## InGa3Al2N6 (space group Cm), -1% biaxial strain in the (001) plane
PET-OMat-S+D3(BJ) (machine-learned potential) results
volume per atom: 12 Å³/atom

## In3Ga3As4Sb2 (space group P3m1)
PBEsol results
unit cell dimension a: 4.259 Å
length of lattice vector c: 20.95 Å
ρ: 5.535 g/cm3
average nearest-neighbor distance: 2.575 Å

## TaSnSe4 (space group P2/m)
PBE+D3(BJ) results
ρ: 7.037 g/cm3
average nearest-neighbor distance: 2.620 Å
unit cell dimension a: 5.899 Å
length of lattice vector b: 3.634 Å
length of lattice vector c: 6.778 Å
lattice parameter β (conventional cell): 91.26 °

## ordered ZrSe0.5Te1.5 (space group P3m1), -0.5% biaxial strain parallel to (0001)
rev-vdW-DF2 results
strain component in the direction normal to (0001): 0.303 %

## B6N5P (space group P-6m2)
PBE+D3(BJ) results
unit cell dimension a: 2.653 Å
length of lattice vector c: 20.01 Å
ρ: 2.259 g/cm3
average nearest-neighbor distance: 1.531 Å

## MgZnNBr (space group R3m)
LDA (VWN) results
computed bandgap: 1.2 eV

## GeSi2O6 (space group C222), 6 GPa
PBE results
remark: doubtful
shortest center-to-vertex distance in the Ge coordination polyhedron: 1.728 Å
longest Ge–neighbour distance in the first coordination sphere: 1.728 Å

## MgGePBi (space group R3m), +1.6% strain applied along the [1-100] axis
PBE results
mean carrier speed at the Fermi energy: 7.355 10⁵ m/s
strain energy per atom: 1.359 meV per atom

## InAl2PAs2 (space group I-4m2), 0.5 GPa
PBEsol results
frequency of the lowest Γ-point optical mode (negative values denote imaginary frequencies): 61.49 cm-1

## Cd3PSb (space group Pmm2), +0.5% biaxial strain parallel to (001)
PBEsol results
volume per atom: 26 Å³/atom

## SnSSe (space group P3m1)
PBE+D3(BJ) results
elastic constant C33: 30.87 GPa
elastic constant C44: 9.17 GPa
Hill-averaged Poisson ratio: 0.254

## VNi3Si4 (space group Pm)
MACE-MPA-0 (machine-learned potential) results
remark: without LO-TO splitting
top zone-centre optical mode: 335 cm-1

## MgTiNi2Bi2 (space group R3m), -1% biaxial strain parallel to (0001)
PBEsol results
strain energy per atom: 2.333 meV per atom
⟨σ_∥⟩ (tension positive): -1.913 GPa

## ordered PbS0.25Se0.75 (space group Pmmm)
SCAN results
remark: doubtful
hole eff. mass (directional harmonic avg.): 0.119 m_0

## PtSi2C2Sn (space group Imm2)
PBE results
remark: doubtful
electronic density of states near the Fermi level (within about 0.2 eV): 0.147 states/eV per atom

## Sn2InTaO6 (space group P4/mmm)
MACE-MPA-0 (machine-learned potential) results
frequency of the lowest Γ-point optical mode (negative values denote imaginary frequencies): -220.3 cm-1

## NiAs-type molybdenum mononitride (space group P6_3/mmc)
WC results
electronic density of states near the Fermi level (within about 0.2 eV): 0.465 states/eV per atom
mean carrier speed at the Fermi energy: 6.985 10⁵ m/s

## cubic diamond (carbon), +2% equibiaxial strain in (001), other strain components zero
AIREBO (force field) results
frequency of the lowest Γ-point optical mode (negative values denote imaginary frequencies): 1515 cm-1

## Nb6As5P (space group C2)
PBE results
formation enthalpy: -0.7 eV per atom

## WS2, sheet
PBE results
average nearest-neighbor distance: 2.428 Å
vertical distance between the top and bottom atoms: 3.496 Å
unit cell dimension a: 3.198 Å
length of lattice vector b: 5.722 Å
average distance from the S site to its 3 nearest neighbors: 2.453 Å

## In4N2PSb (space group Cm), +1% biaxial strain in the (001) plane
PET-OMat-S (machine-learned potential) results
strain energy per atom: 1.150 meV per atom
⟨σ_∥⟩ (tension positive): 0.798 GPa

## lanthanum gadolinium oxide (LaGdO3) (space group P3m1), -1% biaxial strain parallel to (0001)
MACE-MPA-0 (machine-learned potential) results
volume per atom: 15 Å³/atom

## ordered Ga0.5Al0.5N (space group R-3m), 3 GPa
PBEsol results
computed minimum direct band gap: 2.888 eV

## monoclinic GaAlO3, -1.5% strain applied along the [010] axis
PBEsol results
conduction-band effective mass: 0.30 m_0

## In3GaBN5 (space group R3m)
PBE results
ρ: 6.215 g/cm3
average nearest-neighbor distance: 1.948 Å
unit cell dimension a: 3.339 Å
length of lattice vector c: 41.09 Å
average distance from the B site to its 4 nearest neighbors: 1.865 Å

## TiGeSiO6 (space group P2), -2% strain applied along the [010] axis
PBEsol results
strain energy per atom: 1.258 meV per atom
applied uniaxial stress (σ > 0 for tension): -1.157 GPa

## ZrGe2WO8 (space group Cmm2)
MACE-MPA-0 (machine-learned potential) results
arithmetic mean of the Voigt and Reuss shear moduli: 94.17 GPa
Hill-averaged Young's modulus: 240.5 GPa

## SrHfBi2Sb4 (space group P4/mmm), 4 GPa
revPBE results
remark: doubtful: the k-mesh, or the interpolation on it, may be too coarse
electronic density of states at the Fermi level N(E_F): 0.735 states/eV per atom

## BaPbZr2O6 (space group Pm)
PBEsol results
average distance from the Zr site to its 6 nearest neighbors: 2.099 Å

## Sc2GeSb2Se7 (space group P-3m1)
HSE06 results
computed bandgap: 0.7 eV

## ThMn12-type GdTiFe11 (space group Imm2)
PBE+U results
magnetization M: 1.1 Bohr magnetons per atom
expt.: GdTiFe11 (ThMn12 type, I4/mmm): saturation moment per atom = 0.9585 μB (4.2 K)

## Nb3CN2 (space group Pmmn), -3% biaxial strain in the (001) plane, other dimensions held
WC results
electronic density of states near the Fermi level (within about 0.4 eV): 0.424 states/eV per atom